DFT results

When Si on the In site in Al2GaInO6 (R3) (1 of 4 replaced) is calculated with PBE+D3(BJ) (remark: doubtful: it includes the strain energy of another functional's geometry), the ΔE_sub is 0.16 eV.